* interstitial Ti in amorphous SiO₂, 0 charge state, average over supercells: DFT-r2SCAN (remark: a learned potential made the glass) Bader charge on the titanium (Ti) atom before migration 1.64 e, net magnetic moment (spin) before the hop 2 μB, nearest-neighbor distance of Ti in the initial state of migration 1.88 angstrom, initial-state strain energy of the glass matrix for migration 8.36 eV
* IrSi (Pnma), Ti migration by the vacancy mechanism, on Ir's site, paired with a vacancy of Ir, axes b < a < c: DFT-r2SCAN Bader charge of Ti in the lowest-energy configuration 1.49 e, Ti magnetic moment in the lowest-energy configuration 0 μB, relaxation volume in the lowest-energy state -2.3 Å3, shortest Ti–Si interatomic distance in the most stable configuration 2.51 angstrom, shortest Ti–Ir interatomic distance in the most stable configuration 2.68 angstrom
* clean (100) surface of TiN, surface Ti atom (bonded to 5 N, and to Cl of the adsorbate; 0.1 Å below the adsorbate-free surface's top heavy atom; one of 2 alike) beside reacted SiMe2Cl2 (split into C2H6ClSi (on Ti) and Cl (on Ti)), surface concentration Γ = 0.86 nm⁻²: r²SCAN on r²SCAN+rVV10 geometries (remark: other products may be lower) initial-state Bader charge of Ti (no core hole) 1.87 e, final-state partial charge on Ti from Bader analysis, including the charge of the core hole 1.49 e, initial-state Ti 2p3/2 CLS range over like atoms (max − min) 0.28 eV
* W(110) with half a monolayer of O adsorbed at three-fold hollows in a (2×1) pattern, Ti atom (in Cl3Ti; bonded to 3 Cl, and to 2 O of the surface) of the adsorbed product of the step TiCl4 → TiCl3* + Cl*, surface concentration Γ = 0.88 nm⁻²: r²SCAN on r²SCAN+rVV10 geometries (remark: the product may have lower forms) initial-state Bader charge of Ti (no core hole) 1.92 e, final-state partial charge on Ti from Bader analysis, including the charge of the core hole 1.55 e, adsorbate Bader electron gain in the core-hole state (overstates charge transfer) 1.24